Computed values

Compound	Space group	Case	Theory	Remark	Result
MgZn3Se4	P-43m	Cu substitutional on Mg, an ordered alloy	HSE06	this method missed its lab check on levels	emission width at 300 K (electron capture at charge 0) 0.28 eV
Ga3AlP4	P-43m	interstitial Ru, an ordered alloy	HSE06	a lower state may be missing; this method missed its lab check on levels	emission width at 300 K (electron capture at charge +1) 0.25 eV
bare InP(110)	-	band of the In-Cl stretch of Cl bonded to In (one mode per cell) at the reacting site after the step MoO2Cl2 → MoO2Cl* + Cl*, 1.5 nm² cell	rev-vdW-DF2	not checked against measurements; the product may have lower forms	infrared intensity (per cell, field normal to the surface) 5.0 km/mol
gaseous Ga(hfac)	-	name: (hexafluoroacetylacetonato)gallium	G0W0@ωB97X-D3(BJ)//ωB97X-D3(BJ)	not checked against measurements	binding energy of occupied level 14 (counted from the highest, with levels of like energy grouped) 17.3 eV; binding energy of occupied level 15 (counted from the highest, with levels of like energy grouped) 18.7 eV; binding energy of occupied level 16 (counted from the highest, with levels of like energy grouped) 18.8 eV; binding energy of occupied level 17 (counted from the highest, with levels of like energy grouped) 20.6 eV; binding energy of occupied level 18 (counted from the highest, with levels of like energy grouped) 21.3 eV; binding energy of occupied level 19 (counted from the highest, with levels of like energy grouped) 22.3 eV
O dangling bond (backed by one Si) with F in place of the O near the interface of SiO2 on Si0.75Ge0.25(001) strained to Si	-	5.4 Å into the amorphous SiO2 from interface 1	HSE06	one site in one model; not checked against measurements	passivation reaction energy (negative if exothermic) exchanging atoms with F2 molecules and O2 molecules (Fermi level at mid-gap of Si0.75Ge0.25) -2.98 eV
H2S/zb-ZnS(110) (one molecule per top-layer Zn, 1/3 dissociated into SH and H)	-	band of the wag of SH2 bonded to Zn (the lower in wavenumber of 2 such; 2 modes per cell) at the reacting site before the step S-H* + SiMe3(NMe2) → S-SiMe3* + HNMe2, 1.2 nm² cell	rev-vdW-DF2	-	harmonic wavenumber (intensity-weighted mean) 521 cm-1
bare (010) face of beta-phase Ga2O3	-	ligand transfer O* + NbF5 → O-NbF4* + F*, which hands F to a top Ga atom (originally bonded to 3 O), 1.37 nm² cell	HSE06-D3(BJ)//r2SCAN+rVV10	not checked against measurements; a higher saddle may lie on the way; includes a rearrangement of the surface; the saddle may be that of another motion; the surface is metastable, as it has a lower form	reverse barrier 1.11 eV
activated complex through which WO2Cl2 and In(CH3)3 exchange ligands in the gas phase to form WO2(CH3)Cl and In(CH3)2Cl	-	singlet path	ωB97X-D3(BJ)	-	magnitude of the imaginary frequency 94 cm-1; O-In distance (additional bond between the two reactants) 2.41 Å; O-In Mayer bond order (additional bond between the two reactants) 0.15; total Hirshfeld charge on the first reactant's atoms 0.08 e
clean Cu(111)	-	reaction AlMe2* → AlMe* + Me* (further dissociation; following AlMe3 → AlMe2* + Me*; the grafted Al is bonded to three Cu of the surface), 0.88 nm² cell	r2SCAN+rVV10	-	Al-C distance at the transition state (a bond that the reaction breaks) 2.73 Å; lower bound on the transition state's imaginary frequency 135 cm-1
interstitial N near the a-HfO2/a-InGaZn4O7 interface	-	0.6 Å into the amorphous HfO2 from interface 2, bonded to 3 O at charge +5, bonded to 1 Hf + 1 In + 1 O + 1 Zn at charge -1	TASK	one site in one model; includes a wider rearrangement of the stack; the defect moves or rebonds away from this site; not converged with the cell's size; its depth differs with its charge; the same calculation in HSE06 missed its lab check	transition level above valence band of amorphous InGaZn4O7 (+2/-1) 1.52 eV
Si(110), with one H on each top Si atom	-	ordered monolayer of the alkene C12H7F17 (Si-H* + R-CH=CH2 → Si-CH2CH2R*, R = 1H,1H,2H,2H-perfluorodecyl), 2.39 molecules per nm², 1 per cell	rev-vdW-DF2	this kind of calculation missed its lab check; such tilts were far too large	tilt of the tails from the surface normal 55 degrees
amorphous GaZnO_x (Ga/Zn = 2/1)	-	O atom (bonded to 3 Ga; 3.12 Å from the defect) at an O vacancy holding two H (charge 0; as two H on metals; the missing O was bonded to 2 Ga and 2 Zn; nearest metals Ga at 2.2 Å, Ga at 2.4 Å, Zn at 2.5 Å, Zn at 2.6 Å and Ga at 3.6 Å)	r2SCAN	not checked against measurements; a learned potential made the glass; with the core hole its sign may differ	initial-state O 1s binding-energy shift (relative to its element's mean in the defect-free film) 0.26 eV; initial-state O 1s binding-energy shift (relative to the same atom without the defect) -0.15 eV
amorphous In-Ga-Zn oxide (In:Ga:Zn = 2:3:1)	-	O atom (of a hydroxyl; neighbours Ga at 1.91 Å (which has 4 O), In at 2.25 Å (5 O), Zn at 2.45 Å (5 O); H at 0.982 Å; 0.98 Å from the defect) at interstitial H (charge +1; as a hydroxyl; nearest metals Ga at 2.5 Å, In at 2.7 Å, In at 2.9 Å, Zn at 3.1 Å and Ga at 3.1 Å), 1 eV broadening, energy scale calibrated to ZnO's measured peak	LAK with a full core hole on r2SCAN geometries	such values missed their lab check; a learned potential made the glass	onset of the O K-edge absorption (where the cross-section reaches 0.25 Mb) 533.61 eV; centroid of the O K-edge absorption (over 528 to 548 eV) 539.34 eV; peak energy of the O K-edge absorption (the only peak) 538.3 eV
titanium (Ti)	P63/mmc	Ca diffusing by the vacancy mechanism, on Ti's site, paired with a vacancy of Ti	r2SCAN	this method missed its lab check on differences between solutes; a structure wasn't relaxed in its final electronic state	activation energy of diffusion with equilibrium vacancies 2.52 eV; activation energy of diffusion at a fixed vacancy concentration 0.18 eV
Al(acac)(CH3)2 adsorbed on Al/Cu-terminated θ-CuAl2(101)	-	acac: acetylacetonate	rev-vdW-DF2	-	zero-point energy change on adsorption -0.01 eV; net Bader charge on the adsorbate -1.37 e; work function change on adsorption (one adsorbate per 1.88 nm²) -0.21 eV; highest harmonic wavenumber of the adsorbate 3053 cm-1
fluorinated rutile GeO2(110) with 5.6 terminal F/nm² and 5.6 bridging F/nm², plus 7.5 adsorbed HF/nm²	-	1.07 nm² cell	r2SCAN+rVV10	a rebuilt layer, which a real surface needn't reach; from a provisional projection; sensitive to the slab's thickness	mean H-O ICOHP (added H bonded to 1 O) -9.08 eV; mean H-O bond order ICOBI (added H bonded to 1 O) 0.72
monoclinic HfO2	P21/c	C on O's site next to Y on Hf's site, charge 0, spin 1/2, on the O site with 3 Hf at a mean 2.08 Å, about C1 symmetry, nucleus: C with 1 O at 1.47 Å, 2 Hf at 2.14 to 2.23 Å and 1 Y at 2.83 Å, part of the defect and with the most spin	PBEsol on HSE06 geometries	-	isotropic ¹³C hyperfine coupling a 59.5 MHz; axial ¹³C hyperfine coupling b (A∥ = a + 2b) 58.5 MHz; net spin on the atom (in its Voronoi cell) 0.660 electrons
tetragonal lead(II) titanate	P4mm	interstitial Mn	HSE06	a lower state may be missing; less sure for a partly filled d or f shell; the host's gap is unsure; this method missed its lab check	transition level above valence band (+3/+2) 1.90 eV; transition level below conduction band (+3/+2) 1.21 eV; transition level above valence band (+2/+1) 2.81 eV; transition level below conduction band (+2/+1) 0.30 eV
CuAu-ordered GaAlAs2	P-4m2	interstitial Co, an ordered alloy, in the growth that favours it most, with chemical potentials relative to the elements of -0.17 eV for Co	r2SCAN with HSE06 band edges	a lower state may be missing; the defect may not keep this charge in a larger cell; not checked against measurements	formation energy with Fermi level at valence band top (charge -2) 6.29 eV; formation energy with Fermi level at valence band top (charge -3) 8.89 eV
Ge(111), with one H on each top Ge atom	-	etch step (*Ge)SiH2Cl + HCl(g) → *GeH + SiH2Cl2(g) (HCl breaking the last Si-Ge back bond), 1.25 nm² cell	HSE06-D3(BJ)//r2SCAN+rVV10 with a CCSD(T) cluster correction	r2SCAN+rVV10 missed its lab check on barriers	activation barrier (from the adsorbed state) 1.74 eV; transition-state energy (relative to the separated reactants) 1.53 eV; reverse barrier (from the adsorbed products) 2.23 eV
gallium mononitride (GaN)	-	Fe–Li complex (Fe_{Ga}–Li_{i}), charge +1, spin 5/2, about Cs symmetry, nucleus: Ga with 4 N at 1.94 to 1.95 Å, 3.2 Å from the atom with the most spin, mean of 2 alike	HSE06	-	quadrupole coupling eQVzz/h of ⁶⁹Ga -2.54 MHz; field-gradient asymmetry η 0.89; net spin on the atom (in its Voronoi cell) 0.009 electrons; net s spin on the atom (in its PAW sphere) 0.002 electrons; net p spin on the atom (in its PAW sphere) 0.004 electrons; net d spin on the atom (in its PAW sphere) 0.004 electrons
a 6-layer stack of WS2 in AbA BcB AbA CaC BcB CaC stacking	-	sites lettered from the bottom, anions in capitals	rev-vdW-DF2	not checked against measurements	valence band maximum relative to the vacuum above -5.285 eV; conduction band minimum relative to the vacuum above -4.278 eV
indium monoarsenide (InAs)	-	W substitutional on In, charge +1, 2 unpaired electrons	HSE06	-	on-site force constant of W (in any direction) 15.6 eV/Å²
gaseous SbCl2(NEtMe)⁺	-	doublet, cation of: dichloro(ethylmethylamido)antimony	ωB97X-D3(BJ)	the ion is at best metastable	zero-point energy 3.052 eV
clean diamond C(100)(2×1), symmetric-dimer reconstruction	-	O atom (bonded to H and C) of intact adsorbed acetic acid, coverage 0.99 per nm²	PBEsol ΔSCF on r2SCAN+rVV10 geometries	not checked against measurements; a lower magnetic state wasn't used; at best metastable, as a reacted form is lower	core-level O 1s binding-energy shift (relative to O bonded to H and C in gaseous AcOH) -2.44 eV
planar-constrained hexagonal h-ZnO doped with Sc on 12.5% of cation sites and charge-balanced by 6.25% cation vacancies	-	stress-free, one quasi-random Zn39Sc6O48 cell	r2SCAN	not checked against measurements	energy relative to the wurtzite phase 47.7 meV per formula unit
interfacial C in the Ir(111)/Si3N4(0001) coincidence interface (beta polymorph of Si3N4)	-	most stable site, one solute atom per 1.60 nm², matched at 25:3 surface cells, rotated by 30°, Si3N4 strained by 3.2% and 3.2%	r2SCAN	an idealized interface, with no sites tried inside the Si3N4	Bader charge of the C solute 0.45 e; Voronoi volume of the C solute 10.8 Å³
AlN	P63mc	Ti on Al's site at the threading mixed (a+c) dislocation, Burgers vector 1/3⟨11-23⟩, line along [0001], glide plane (1-100), lowest core structure found, one defect per 10.0 Å of line	HSE06 on r2SCAN geometries	not checked against measurements	transition level above the bulk valence band (0/-1, in the bulk) 4.93 eV
α-cristobalite SiO2(101) surface with 4.9 single silanol groups per nm²	-	band of the Si-O stretch of OH bonded to Hf and Si (one mode per cell) at the reacting site after the step O-H* + HfI4 → O-HfI3* + HI, 1.6 nm² cell	rev-vdW-DF2	such values missed their lab check in r2SCAN+rVV10; the product may have lower forms; less sure, as it couples to atoms that were held	harmonic wavenumber 788 cm-1
a free-standing (100) film of 6 cation layers cut from polar orthorhombic (Pca21) Hf0.5Zr0.5O2	-	polar axis c, Hf and Zr in alternate planes, with 4 H2O taken up on each face per 26 Å² cell	HSE06 on r2SCAN+rVV10 geometries	the same calculation in r2SCAN+rVV10 missed its lab check; the bare film is only metastable	energy change from the bare film (per H2O taken up, negative if favorable) -0.861 eV
thermal ALD of Ni on Ni(111) using Ni(acac)2 and H2O2	-	doses: 10 Pa for 2 s then 100 Pa for 10 s, with 5 s purges, acac: acetylacetonate	a mean-field microkinetic model on r2SCAN+rVV10//rev-vdW-DF2 (worse than guessing on published processes)	this model missed its lab check; the model has no sink for the precursor's carbon, so any that stays limits growth; self-limited growth	net Ni growth per cycle (300 °C) 1.6 atoms/nm²; net Ni growth per cycle (400 °C) 2.3 atoms/nm²
amorphous 1:3:2 indium-gallium-zinc oxide	-	Ga atom (bonded to 4 O; 3.98 Å from the defect) at an O vacancy (charge 0; the missing O was bonded to 3 Ga; nearest metals Ga at 1.6 Å, Ga at 2.5 Å, Zn at 2.6 Å, Ga at 2.6 Å and Ga at 3.3 Å)	HSE06 on r2SCAN geometries	such values missed their lab check; a learned potential made the glass	quadrupole coupling C_Q of ⁷¹Ga 20.3 MHz